Relaxed structures from a DFT study of In on Zn's site at the intrinsic stacking fault on (111) in ZnS (F-43m)

They can include metastable forms and reference structures, such as a clean host or a free molecule. Learned potentials proposed many of the starting structures, and made any amorphous part.

A guest at one site (InS96Zn95, charge +1), relaxed in r2SCAN:
192
Lattice="11.4345 -6.6017 0 0 13.2034 0 0 0 24.9151" pbc="T T T"
Zn 5.718 -3.301 -0.002
Zn 9.514 -3.227 0.009
Zn 3.882 -0.023 0.009
Zn 5.716 3.301 -0.002
Zn 9.473 3.252 0.009
Zn 1.921 3.375 0.009
Zn 0 6.604 -0.002
Zn 7.552 6.579 0.009
Zn 1.961 9.854 0.009
S 5.715 -3.299 2.325
S 9.524 -3.297 2.329
S 3.817 0.003 2.329
S 7.623 0.001 2.324
S 1.91 3.305 2.328
S 5.719 3.303 2.325
S 9.528 3.296 2.329
S 0 6.6 2.325
S 3.811 6.603 2.324
S 7.618 6.605 2.329
S 1.906 9.898 2.329
S 0 0.001 2.453
Zn 7.614 -4.395 3.121
Zn 5.727 -1.103 3.12
Zn 9.527 -1.089 3.12
Zn 3.82 2.206 3.12
Zn 7.615 2.195 3.12
Zn 1.908 5.513 3.12
Zn 5.707 5.499 3.12
Zn 0 8.793 3.12
Zn 3.819 8.796 3.12
Zn 1.965 -1.134 3.155
Zn 0 2.27 3.156
Zn 9.469 5.468 3.156
S 7.622 -4.4 5.442
S 5.718 -1.1 5.442
S 9.529 -1.099 5.442
S 3.813 2.202 5.441
S 7.622 2.201 5.443
S 1.906 5.503 5.443
S 5.717 5.502 5.442
S 0 8.802 5.441
S 3.812 8.803 5.442
S 1.911 -1.102 5.462
S 0 2.207 5.462
S 9.524 5.499 5.462
Zn 9.521 -5.496 6.235
Zn 3.822 -2.206 6.238
Zn 7.624 -2.199 6.228
Zn 1.913 1.105 6.235
Zn 5.718 1.1 6.228
Zn 9.527 1.101 6.228
Zn 0 4.414 6.238
Zn 3.811 4.403 6.228
Zn 7.612 4.396 6.238
Zn 1.907 7.703 6.228
Zn 5.716 7.702 6.228
Zn 0 10.995 6.235
S 9.528 -5.5 8.557
S 3.814 -2.201 8.559
S 7.623 -2.2 8.553
S 1.906 1.102 8.557
S 5.717 1.101 8.553
S 9.529 1.101 8.553
S 0 4.404 8.559
S 3.811 4.402 8.553
S 7.621 4.401 8.559
S 1.906 7.703 8.553
S 5.717 7.703 8.553
S 0 11.003 8.557
Zn 5.72 -3.302 9.34
Zn 9.528 -3.299 9.34
Zn 0 0.001 9.34
Zn 3.813 0.001 9.34
Zn 7.623 0.001 9.337
Zn 1.907 3.303 9.34
Zn 5.715 3.3 9.34
Zn 9.528 3.3 9.34
Zn 0 6.606 9.34
Zn 3.812 6.602 9.337
Zn 7.621 6.602 9.34
Zn 1.907 9.902 9.34
S 5.718 -3.301 11.672
S 9.528 -3.3 11.672
S 0 0.001 11.672
S 3.812 0.001 11.672
S 7.623 0.001 11.67
S 1.906 3.302 11.672
S 5.717 3.301 11.672
S 9.529 3.301 11.672
S 0 6.603 11.673
S 3.812 6.602 11.67
S 7.623 6.603 11.672
S 1.906 9.903 11.672
Zn 9.529 -5.501 12.452
Zn 3.812 -2.2 12.45
Zn 7.623 -2.199 12.452
Zn 1.906 1.101 12.452
Zn 5.718 1.101 12.452
Zn 9.528 1.101 12.452
Zn 0 4.402 12.45
Zn 3.811 4.403 12.452
Zn 7.623 4.402 12.45
Zn 1.906 7.702 12.452
Zn 5.717 7.702 12.452
Zn 0 11.003 12.452
S 9.529 -5.501 14.79
S 3.81 -2.199 14.788
S 7.623 -2.199 14.789
S 1.906 1.101 14.79
S 5.718 1.101 14.789
S 9.528 1.1 14.789
S 0 4.401 14.788
S 3.812 4.402 14.789
S 7.624 4.402 14.788
S 1.906 7.702 14.789
S 5.717 7.703 14.789
S 0 11.004 14.79
Zn 5.716 -3.299 15.556
Zn 9.528 -3.3 15.557
Zn 0 0.001 15.557
Zn 3.812 0.001 15.557
Zn 7.623 0.001 15.56
Zn 1.906 3.302 15.557
Zn 5.719 3.302 15.556
Zn 9.528 3.301 15.557
Zn 0 6.601 15.556
Zn 3.811 6.602 15.56
Zn 7.622 6.602 15.557
Zn 1.906 9.903 15.557
S 5.712 -3.297 17.894
S 9.527 -3.3 17.897
S 0 0.001 17.899
S 3.812 0.002 17.897
S 7.623 0.001 17.899
S 1.907 3.302 17.897
S 5.722 3.305 17.894
S 9.529 3.3 17.896
S 0 6.597 17.894
S 3.811 6.602 17.899
S 7.622 6.604 17.897
S 1.905 9.902 17.896
Zn 7.616 -4.397 18.651
Zn 1.908 -1.101 18.652
Zn 5.717 -1.099 18.663
Zn 9.528 -1.1 18.663
Zn 0 2.204 18.652
Zn 3.818 2.205 18.651
Zn 7.624 2.201 18.663
Zn 1.907 5.502 18.663
Zn 5.717 5.503 18.663
Zn 9.526 5.501 18.652
Zn 0 8.795 18.651
Zn 3.811 8.802 18.663
S 7.607 -4.391 20.996
S 1.91 -1.102 21.004
S 5.715 -1.097 21.007
S 9.528 -1.102 21.007
S 0 2.206 21.004
S 3.827 2.211 20.996
S 7.626 2.202 21.006
S 1.906 5.499 21.006
S 5.719 5.504 21.007
S 9.525 5.5 21.004
S 0 8.785 20.996
S 3.809 8.804 21.006
Zn 9.513 -5.491 21.703
Zn 1.922 1.11 21.704
Zn 0 10.985 21.704
Zn 3.82 -2.205 21.775
Zn 7.621 -2.193 21.775
Zn 5.724 1.099 21.775
Zn 9.524 1.096 21.775
Zn 0 4.411 21.775
Zn 3.813 4.409 21.775
Zn 7.615 4.397 21.775
Zn 1.911 7.697 21.775
Zn 5.71 7.701 21.775
S 9.426 -5.441 24.08
S 3.812 -2.2 24.12
S 7.608 -2.19 24.117
S 5.733 1.109 24.117
S 9.528 1.083 24.117
S 2.008 1.16 24.081
S 0 4.403 24.12
S 3.826 4.411 24.117
S 7.622 4.401 24.12
S 1.906 7.685 24.117
S 5.701 7.711 24.117
S 0 10.885 24.081
In 0 0.001 24.907
Zn 7.623 0.001 24.911
Zn 3.811 6.603 24.911
